Simulation summary

Calculations on a W–H defect pair (W(Hf)–Hᵢ) in monoclinic HfO₂ (charge -1, spin 1, about C1 symmetry, nucleus: O with 2 Hf at 2.04 to 2.06 Å and 1 W at 2.18 Å, 2.18 Å from the atom with the most spin) with PBEsol on HSE06 geometries yield an isotropic ¹⁷O hyperfine coupling a of -2.95 MHz, an axial ¹⁷O hyperfine coupling b (A∥ = a + 2b) of -1.39 MHz and a net spin on the atom (in its Voronoi cell) of 0.035 electrons. Calculations on a Mg–Mg defect pair (MgAl–MgAl) in alpha-Al₂O₃ (R3̄c, rhombohedral) (charge 0, spin 1, about Ci symmetry, nucleus: O with 3 Al at 1.85 to 1.93 Å and 1 Mg at 2.04 Å, 2.55 Å from the atom with the most spin, mean of 2 alike) with HSE06 hybrid DFT yield an isotropic ¹⁷O hyperfine coupling a of -3.08 MHz, an axial ¹⁷O hyperfine coupling b (A∥ = a + 2b) of -4.18 MHz, a quadrupole coupling eQVzz/h of ¹⁷O of 3.38 MHz, a field-gradient asymmetry η of 0.12, a net spin on the atom (in its Voronoi cell) of 0.045 electrons and a net s spin on the atom (in its PAW sphere) of 0.001 electrons.